{"formula": "crystalline Ir3Ta on amorphous Al2O3", "xc": "r2SCAN meta-GGA", "remark": "a learned potential made the glass", "work function of the parted electrode [eV]": 4.689, "unrelaxed work of separation [J/m²]": 2.768}
{"formula": "largely disordered Pb3Pt/a-ZrO2 interface, interfacial oxygen 7 nm⁻²", "xc": "r2SCAN meta-GGA", "remark": "a learned potential made the glass", "work function of the parted electrode [eV]": 4.474}
{"formula": "AgNb/a-Al2O3 interface", "xc": "r2SCAN meta-GGA", "remark": "a learned potential made the glass", "work function of the parted electrode [eV]": 3.930, "unrelaxed work of separation [J/m²]": 0.626}
{"formula": "crystalline HfWN2/a-Al2O3 interface, interfacial oxygen 2 nm⁻²", "xc": "r2SCAN meta-GGA", "remark": "a learned potential made the glass", "work function of the parted electrode [eV]": 4.818, "unrelaxed work of separation [J/m²]": 3.799}
{"formula": "crystalline NbTiN2/a-HfSiO4 interface, interfacial oxygen 7 nm⁻²", "xc": "r2SCAN meta-GGA", "remark": "a learned potential made the glass", "work function of the parted electrode [eV]": 5.759}
{"formula": "crystalline Ti3Pt on amorphous Al2O3 with 4.5 O/nm² between them", "xc": "r2SCAN meta-GGA", "remark": "a learned potential made the glass", "work function of the parted electrode [eV]": 3.916, "unrelaxed work of separation [J/m²]": 3.037}
{"formula": "largely disordered Rh3Y on amorphous ZrO2 with 7 O/nm² between them", "xc": "r2SCAN meta-GGA", "remark": "a learned potential made the glass", "work function of the parted electrode [eV]": 3.899}
{"formula": "crystalline MoWN2/a-Al2O3 interface, interfacial oxygen 2 nm⁻²", "xc": "r2SCAN meta-GGA", "remark": "a learned potential made the glass", "work function of the parted electrode [eV]": 4.908, "unrelaxed work of separation [J/m²]": 2.937}